Simulation summary

## Rb2Cu3S4 (space group Fmmm)
GGA-PBEsol results
heat of formation: -0.49 eV/atom

## tetragonal Co2 Fe2 Ni1 Pt1 (space group #123)
TPSS results
remark: doubtful: it includes the strain energy of another functional's geometry
heat of formation: -0.02 eV/atom

## rock-salt GaAs (space group #225)
GGA-PBEsol results
heat of formation: -0.06 eV/atom
measured: GaAs (F-43m): formation enthalpy = -71 kJ/mol (298 K)

## NiAs-type ZrTe (space group P63/mmc)
GGA-PBEsol results
heat of formation: -0.94 eV/atom

## Ga2Hf3C4P (space group R3m)
GGA-PBEsol results
heat of formation: -0.22 eV/atom

## orthorhombic Hf1 O4 Zr1 (space group #65)
LDA results
remark: doubtful: it includes the strain energy of another functional's geometry
heat of formation: -3.82 eV/atom

## trigonal Ga2 Na2 Se3 Te1 (space group #156)
PBEsol+D3(BJ) results
remark: doubtful: it includes the strain energy of another functional's geometry
heat of formation: -0.12 eV/atom

## orthorhombic Ga2 N1 P1 Sr4 (space group #38)
LDA results
remark: doubtful: it includes the strain energy of another functional's geometry
heat of formation: -0.69 eV/atom